Calculated properties

At the r2SCAN+U level, SrMoO3 (P21/m, No. 11) shows a mean Sr Bader volume of 15.9 Å^3, a mean Mo Bader volume of 10.2 Å^3 and a mean O Bader volume of 12.7 Å^3. At the r2SCAN+rVV10 level, FrS3 (P-1, No. 2) shows a mean Fr Bader volume of 41.3 Å^3 and a mean S Bader volume of 28.1 Å^3. At the r2SCAN+rVV10 level, C30H14F10 (P-1, No. 2) shows a mean C Bader volume of 9.7 Å^3, a mean H Bader volume of 6.3 Å^3 and a mean F Bader volume of 15.3 Å^3. At the r2SCAN+rVV10 level, KCaInCl6 (P-31c, No. 163) shows a mean K Bader volume of 21.6 Å^3, a mean Ca Bader volume of 13.2 Å^3, a mean In Bader volume of 13.6 Å^3 and a mean Cl Bader volume of 35.0 Å^3. At the r2SCAN level, MgGa4Al (C2/m) shows a mean Mg Bader volume of 6.7 Å^3, a mean Ga Bader volume of 21.8 Å^3 and a mean Al Bader volume of 14.7 Å^3. According to r2SCAN, orthorhombic NbO(PO4) (Pnma) has a mean Nb Bader volume of 8.9 Å^3, a mean P Bader volume of 2.8 Å^3 and a mean O Bader volume of 16.5 Å^3. According to r2SCAN, Ta4NbS8 (P63/mmc, No. 194) has a mean Ta Bader volume of 13.2 Å^3, a mean Nb Bader volume of 14.2 Å^3 and a mean S Bader volume of 22.0 Å^3. According to r2SCAN+rVV10, BaSr3Ir (P21, No. 4) has a mean Ba Bader volume of 46.6 Å^3, a mean Sr Bader volume of 40.4 Å^3 and a mean Ir Bader volume of 59.6 Å^3. According to r2SCAN, Ca2ZrTiN4 (P2/m, No. 10) has a mean Ca Bader volume of 11.3 Å^3, a mean Zr Bader volume of 10.6 Å^3, a mean Ti Bader volume of 8.0 Å^3 and a mean N Bader volume of 14.5 Å^3. At the r2SCAN level, Ti2MoRu (P4/mmm, No. 123) shows a mean Ti Bader volume of 9.8 Å^3, a mean Mo Bader volume of 19.4 Å^3 and a mean Ru Bader volume of 20.9 Å^3. At the r2SCAN level, Hf3NiGa2Al3 (P-62m, No. 189) shows a mean Hf Bader volume of 15.3 Å^3, a mean Ni Bader volume of 24.1 Å^3, a mean Ga Bader volume of 24.3 Å^3 and a mean Al Bader volume of 9.9 Å^3. According to r2SCAN, La2Zn2In (P4/mbm, No. 127) has a mean La Bader volume of 25.7 Å^3, a mean Zn Bader volume of 22.3 Å^3 and a mean In Bader volume of 32.2 Å^3. At the r2SCAN level, Hf3GeN2 (P63/mmc) shows a mean Hf Bader volume of 12.7 Å^3, a mean Ge Bader volume of 21.6 Å^3 and a mean N Bader volume of 11.9 Å^3. At the r2SCAN level, NaMgIrH4 (P21/m) shows a mean Na Bader volume of 9.4 Å^3, a mean Mg Bader volume of 5.8 Å^3, a mean Ir Bader volume of 23.6 Å^3 and a mean H Bader volume of 9.6 Å^3. According to r2SCAN, ScTaCr4 (F-43m, No. 216) has a mean Sc Bader volume of 9.9 Å^3, a mean Ta Bader volume of 17.4 Å^3 and a mean Cr Bader volume of 14.2 Å^3. At the r2SCAN level, PdSnSb (P21/c, No. 14) shows a mean Pd Bader volume of 19.9 Å^3, a mean Sn Bader volume of 22.7 Å^3 and a mean Sb Bader volume of 26.3 Å^3. According to r2SCAN, La3Mg2Ga (P-3m1) has a mean La Bader volume of 29.7 Å^3, a mean Mg Bader volume of 26.3 Å^3 and a mean Ga Bader volume of 35.7 Å^3. According to r2SCAN, Nd3IrO7 (P21/c, No. 14) has a mean Nd Bader volume of 16.3 Å^3, a mean Ir Bader volume of 11.6 Å^3 and a mean O Bader volume of 13.3 Å^3. According to r2SCAN+rVV10, BaCaCdP2 (Cmc21, No. 36) has a mean Ba Bader volume of 28.4 Å^3, a mean Ca Bader volume of 13.9 Å^3, a mean Cd Bader volume of 21.5 Å^3 and a mean P Bader volume of 33.7 Å^3. At the r2SCAN level, Ir5Zn2SiB2 (P4/mbm, No. 127) shows a mean Ir Bader volume of 16.7 Å^3, a mean Zn Bader volume of 10.0 Å^3, a mean Si Bader volume of 8.4 Å^3 and a mean B Bader volume of 6.0 Å^3. At the r2SCAN level, PuWC2 (Pnma, No. 62) shows a mean Pu Bader volume of 16.6 Å^3, a mean W Bader volume of 12.7 Å^3 and a mean C Bader volume of 11.4 Å^3. According to r2SCAN, Ca2ScZrO6 (P21/c) has a mean Ca Bader volume of 11.8 Å^3, a mean Sc Bader volume of 8.3 Å^3, a mean Zr Bader volume of 9.9 Å^3 and a mean O Bader volume of 14.3 Å^3. According to r2SCAN+U+rVV10, PbMnH2Cl8 (C2/m, No. 12) has a mean Pb Bader volume of 25.1 Å^3, a mean Mn Bader volume of 8.3 Å^3, a mean H Bader volume of 2.9 Å^3 and a mean Cl Bader volume of 29.3 Å^3. At the r2SCAN level, La5Sc4Ga4 (I4/m, No. 87) shows a mean La Bader volume of 29.2 Å^3, a mean Sc Bader volume of 17.0 Å^3 and a mean Ga Bader volume of 36.4 Å^3.